polar o-phase (Pca21) Hf0.5Zr0.5O2 (100) film with 6 layers of metal ions and vacuum on both sides, polar axis c, Hf and Zr in alternate planes, 1×2 cell, bare, doped with 2 La for Hf and 1 O vacancy per 51 Å² cell, dopants in the second cation layer at the face with the lower vacuum level before doping | r2SCAN+rVV10 (remark: this method missed its lab check; the doped film is only metastable with the dopants in the middle) | relative energy of La at this site vs. the film center (negative if more stable here) -0.152 eV per La
polar o-phase (Pca21) HfO2 (100) film with 6 layers of metal ions and vacuum on both sides, polar axis along c, 1×2 supercell, clean surfaces, 2 La substituting for Hf in the outermost cation layer, 1 O vacancy, both per 51 Å² supercell | r2SCAN+rVV10 (remark: this method missed its lab check; the doped film is only metastable; the doped film is only metastable with the dopants in the middle) | relative energy of La at this site vs. the film center (negative if more stable here) -1.545 eV per La